Simulation summary

Q: What does PBEsol give for 36H-SiC (No. 156) (biaxially strained by +0.5% in the (0001) plane)?
A: The total (electronic + ionic) dielectric constant is 10.6.
When unstrained SiC (6H, P63mc) is measured, the static permittivity is 9.7 (298 K).

Task: estimate the PBEsol result for Na2InScSe4 (No. 82) (cell parameters taken from Na2InGaSe4).
Answer: mean distance to the closest neighbouring atom 2.608 Å and mean bond length between the Sc site and its 4 nearest neighbours 2.530 Å

Task: estimate the AM05 result for InSnBi (No. 62).
Answer: density of states N(E) averaged over approximately EF ± 0.4 eV 0.530 states/eV per atom

Q: What does PBEsol+SOC give for MgLa2FeO6 (No. 12) (under 4 GPa)?
A: The density of states N(E) averaged over approximately EF ± 0.2 eV is 0.519 states/eV per atom, the highest spin moment of any atom is 1.663 μB and the max. abs. orbital moment on a single atom is 0.063 μB.